Computed values

HSE06-D3(BJ)//r2SCAN+rVV10 gives the etch step (*N)2SiF2 + H(g) → (*N)SiF2• + *NH (H• breaking the Si-N back bond, from the N side; once the site has reacted with 1 HF; the site also has a dative bond to *NH2) on β-phase Si3N4(0001) with mixed surface termination, 6.0 NH2 plus 6.0 NH per nm² (1.50 nm² cell) (remark: this method missed its lab check on barriers; its electronic state is in doubt; semilocal DFT tends to lower or remove radicals' barriers) a reverse reaction barrier of 0.51 eV.
r2SCAN ΔSCF predicts that a Zn atom (with a share of the trapped electrons; neighbours O at 1.92, 2.08 and 2.19 Å; nearest metal Ga at 2.41 Å; 2.47 Å from the defect) at interstitial H (charge -1; as a hydroxyl; nearest metals Zn at 2.5 Å, Zn at 2.6 Å, In at 2.6 Å, In at 2.8 Å and Ga at 2.9 Å) in amorphous form of InGaZnO4 (remark: not checked against measurements; a learned potential made the glass; metals trap two of the electrons, and in HSE06 such forms are almost never as stable as charge +1; includes a lasting rearrangement of the glass; without the cell's charged background, about 0.2 eV higher per unit of positive charge) has a Zn 2p BE shift vs. mean Zn BE of the defect-free film of 0.00 eV.